Computed values

At the DFT (PBEsol) level, Hf0.5Zr0.5O2 in the orthorhombic Pbcn structure with 18.8% Ti substitution on the cation sublattice (stress-free, one quasi-random Hf13Zr13Ti6O64 cell) (remark: not checked against measurements) shows a ΔE vs. Pca2_1 of 27.5 meV per formula unit.
At the DFT (LDA) level, 3.12 cat.% Gd + 3.12 cat.% Sc co-doped tetragonal Hf0.5Zr0.5O2 (P42/nmc) with compensating O vacancies on 1.56% of O sites (stress-free, one quasi-random Hf15Zr15GdScO63 cell) (remark: the same calculation in r2SCAN+rVV10 missed its lab check) shows a ΔE vs. Pca2_1 of 6.5 meV per formula unit.
According to DFT (PBEsol), antipolar orthorhombic (Pbca) HfO2 doped with 3.12 cat.% Be, charge-compensated by oxygen vacancies on 1.56% of the O sites (stress-free, one quasi-random Hf31BeO63 cell) (remark: not checked against measurements) has a ΔE vs. Pca2_1 of -10.3 meV per formula unit.
According to DFT (LDA), tetragonal (P42/nmc) Hf0.5Zr0.5O2 with Gd on 12.5% of the cation sites, Si on 6.25% of the cation sites and compensating vacancies on 3.12% of the O sites (stress-free, one quasi-random Hf13Zr13Gd4Si2O62 cell) (remark: the same calculation in r2SCAN+rVV10 missed its lab check; a more distorted form of the stress-free polar phase is lower; the tetragonal cell is distorted, and is tetragonal only on average) has a ΔE vs. Pca2_1 of -68.7 meV per formula unit.
At the HSE06 on r2SCAN+rVV10 geometries level, tetragonal (P42/nmc) HfO2 with Gd on 6.25% of the cation sites, Ce on 3.12% of the cation sites and compensating vacancies on 1.56% of the O sites (stress-free, one quasi-random Hf29Gd2CeO63 cell) (remark: the same calculation in r2SCAN+rVV10 missed its lab check) shows a ΔE vs. Pca2_1 of 29.2 meV per formula unit.
According to DFT (PBEsol), non-polar orthorhombic (Pbcn) HfO2 with Sc on 3.12% of the cation sites and F on 1.56% of the anion sites (stress-free, one quasi-random Hf31ScO63F cell) (remark: not checked against measurements) has a ΔE vs. Pca2_1 of 65.9 meV per formula unit.
According to r2SCAN+rVV10, Ta,N-codoped t-Hf0.5Zr0.5O2 (P42/nmc) with 3.12% Ta on the cation sublattice and 1.56% N on the anion sublattice (stress-free, one quasi-random Zr16Hf15TaO63N cell) (remark: this method missed its lab check) has a ΔE vs. Pca2_1 of 53.1 meV per formula unit.
At the r2SCAN+rVV10 level, antipolar orthorhombic (Pbca) HfO2 with Lu on 12.5% of the cation sites and compensating vacancies on 3.12% of the O sites (stress-free, one quasi-random Hf28Lu4O62 cell) (remark: not checked against measurements) shows a ΔE vs. Pca2_1 of -6.0 meV per formula unit.
At the r2SCAN+rVV10 level, antipolar orthorhombic ZrO2 (space group Pbca) in which lanthanum and cerium substitute for 12.5% and 6.25% of the cations, respectively, and 3.12% of the oxygen sites are left empty to compensate (stress-free, one quasi-random Zr26La4Ce2O62 cell) (remark: not checked against measurements; the polar phase is strongly distorted; the antipolar phase is strongly distorted) shows a ΔE vs. Pca2_1 of 5.5 meV per formula unit.
According to r2SCAN+rVV10, antipolar orthorhombic (Pbca) Hf0.5Zr0.5O2 with La on 3.12% of the cation sites, Sc on 3.12% of the cation sites and compensating vacancies on 1.56% of the O sites (stress-free, one quasi-random Hf15Zr15LaScO63 cell) (remark: not checked against measurements) has a ΔE vs. Pca2_1 of -15.3 meV per formula unit.
At the DFT (r2SCAN) level, monoclinic ZrO2, space group P21/c, doped with beryllium (6.25% of cation sites) and containing 3.12% compensating oxygen vacancies (stress-free, one quasi-random Zr30Be2O62 cell) (remark: not checked against measurements) shows a ΔE vs. Pca2_1 of -57.1 meV per formula unit.
At the DFT (r2SCAN) level, t-phase Hf0.5Zr0.5O2 (P42/nmc) with 12.5% Dy (cation-site basis) and 3.12% compensating O vacancies (O-site basis) (stress-free, one quasi-random Hf14Zr14Dy4O62 cell) (remark: the same calculation in r2SCAN+rVV10 missed its lab check; the tetragonal cell is distorted, and is tetragonal only on average; nearer to cubic than to tetragonal) shows a ΔE vs. Pca2_1 of -17.0 meV per formula unit.
At the r2SCAN+rVV10 level, a Pbcn-phase HfO2 supercell with substitutional doping of 12.5 Y per 100 cations and 6.25 F per 100 anions (stress-free, one quasi-random Hf28Y4O60F4 cell) (remark: not checked against measurements) shows a ΔE vs. Pca2_1 of 68.7 meV per formula unit.
At the DFT (LDA) level, monoclinic (P21/c) HfO2 with Y on 12.5% of the cation sites, Ce on 6.25% of the cation sites and compensating vacancies on 3.12% of the O sites (stress-free, one quasi-random Hf26Y4Ce2O62 cell) (remark: not checked against measurements; the polar phase is strongly distorted) shows a ΔE vs. Pca2_1 of 10.9 meV per formula unit.
According to HSE06 on r2SCAN+rVV10 geometries, monoclinic (P21/c) ZrO2 with Ga on 3.12% of the cation sites and Ta on 3.12% of the cation sites (stress-free, one quasi-random Zr30GaTaO64 cell) (remark: not checked against measurements) has a ΔE vs. Pca2_1 of -61.4 meV per formula unit.
According to r2SCAN+rVV10, non-polar orthorhombic Hf0.5Zr0.5O2 (space group Pbcn) co-doped with 12.5 cat.% Ga and 12.5 cat.% Nb (stress-free, one quasi-random Hf12Zr12Ga4Nb4O64 cell) (remark: not checked against measurements) has a ΔE vs. Pca2_1 of 22.6 meV per formula unit.
At the DFT (PBEsol) level, cation-anion co-doped HfO2 (Nb on 3.12% of metal sites, N on 1.56% of anion sites) in the antipolar orthorhombic Pbca phase (stress-free, one quasi-random Hf31NbO63N cell) (remark: not checked against measurements) shows a ΔE vs. Pca2_1 of -14.5 meV per formula unit.
At the DFT (PBEsol) level, Sc/Nb co-doped tetragonal HfO2 (P42/nmc) with 3.12% Sc and 3.12% Nb on the cation sites (stress-free, one quasi-random Hf30ScNbO64 cell) (remark: the same calculation in r2SCAN+rVV10 missed its lab check) shows a ΔE vs. Pca2_1 of 69.7 meV per formula unit.
According to DFT (LDA), antipolar orthorhombic (Pbca) HfO2 with Ce on 9.38% of the cation sites (stress-free, one quasi-random Hf29Ce3O64 cell) (remark: not checked against measurements) has a ΔE vs. Pca2_1 of -12.2 meV per formula unit.
According to r2SCAN+rVV10, monoclinic ZrO2 (space group P21/c) with silicon at a cation fraction of 12.5% filling one adjacent cation plane after another, the planes being normal to the polar phase's a axis (stress-free, Zr28Si4O64 cell) (remark: not checked against measurements) has a ΔE vs. Pca2_1 of -15.2 meV per formula unit.
According to DFT (LDA), cation-anion co-doped Hf0.5Zr0.5O2 (La on 6.25% of metal sites, F on 3.12% of anion sites) in the antipolar orthorhombic Pbca phase (stress-free, one quasi-random Hf15Zr15La2O62F2 cell) (remark: not checked against measurements) has a ΔE vs. Pca2_1 of -9.9 meV per formula unit.
At the HSE06 on r2SCAN+rVV10 geometries level, antipolar orthorhombic (Pbca) ZrO2 with Ta on 12.5% of the cation sites and charge-compensating vacancies on 3.12% of the cation sites (stress-free, one quasi-random Zr27Ta4O64 cell) (remark: not checked against measurements) shows a ΔE vs. Pca2_1 of -6.6 meV per formula unit.
At the DFT (LDA) level, antipolar orthorhombic (Pbca) ZrO2 with Y on 6.25% of the cation sites, Ti on 3.12% of the cation sites and compensating vacancies on 1.56% of the O sites (stress-free, one quasi-random Zr29Y2TiO63 cell) (remark: not checked against measurements) shows a ΔE vs. Pca2_1 of -8.3 meV per formula unit.
According to DFT (PBEsol), tetragonal (P42/nmc) Hf0.5Zr0.5O2 with Ca on 6.25% of the cation sites and W on 6.25% of the cation sites (stress-free, one quasi-random Hf14Zr14Ca2W2O64 cell) (remark: the same calculation in r2SCAN+rVV10 missed its lab check; the tetragonal cell is distorted, and is tetragonal only on average) has a ΔE vs. Pca2_1 of 10.1 meV per formula unit.
At the HSE06 on r2SCAN+rVV10 geometries level, antipolar orthorhombic (Pbca) Hf0.5Zr0.5O2 with Y on 6.25% of the cation sites, compensating vacancies on 1.56% of the O sites and uncompensated vacancies on 1.56% of the O sites (stress-free, one quasi-random Hf15Zr15Y2O62 cell) (remark: not checked against measurements) shows a ΔE vs. Pca2_1 of -3.4 meV per formula unit.
According to DFT (LDA), P21/c Hf0.5Zr0.5O2 with 3.12% of the cations replaced by Sc and 3.12% by Ta (stress-free, one quasi-random Hf15Zr15ScTaO64 cell) (remark: not checked against measurements) has a ΔE vs. Pca2_1 of -44.9 meV per formula unit.
According to r2SCAN+rVV10, monoclinic P21/c-phase HfO2 containing Zr on 50% of the cation sites, with the dopants filling one cation plane and then the adjacent one, normal to the polar phase's c axis (stress-free, Hf16Zr16O64 cell) (remark: not checked against measurements) has a ΔE vs. Pca2_1 of -39.1 meV per formula unit.
At the HSE06 on r2SCAN+rVV10 geometries level, HfO2 in the orthorhombic Pbcn structure with 18.8% Ti substitution on the cation sublattice (stress-free, one quasi-random Hf26Ti6O64 cell) (remark: not checked against measurements) shows a ΔE vs. Pca2_1 of -61.5 meV per formula unit.
According to DFT (LDA), antipolar orthorhombic (Pbca) ZrO2 with La on 3.12% of the cation sites and F on 1.56% of the anion sites (stress-free, one quasi-random Zr31LaO63F cell) (remark: not checked against measurements) has a ΔE vs. Pca2_1 of -12.7 meV per formula unit.
According to r2SCAN+rVV10, tetragonal (P42/nmc) HfO2 with Sc on 6.25% of the cation sites and compensating vacancies on 1.56% of the O sites (stress-free, one quasi-random Hf30Sc2O63 cell) (remark: this method missed its lab check) has a ΔE vs. Pca2_1 of 56.8 meV per formula unit.
According to r2SCAN+rVV10, ZrO2, antipolar o-phase (Pbca), Sc on 6.25% of cation sites, 1.56% of O sites vacant for charge compensation and another 1.56% of O sites vacant without compensation (stress-free, one quasi-random Zr30Sc2O62 cell) (remark: not checked against measurements) has a ΔE vs. Pca2_1 of -9.2 meV per formula unit.
According to DFT (r2SCAN), monoclinic (P21/c) Hf0.5Zr0.5O2 with Si on 6.25% of the cation sites and uncompensated vacancies on 3.12% of the O sites (stress-free, one quasi-random Hf15Zr15Si2O62 cell) (remark: not checked against measurements; the polar phase is strongly distorted) has a ΔE vs. Pca2_1 of -39.4 meV per formula unit.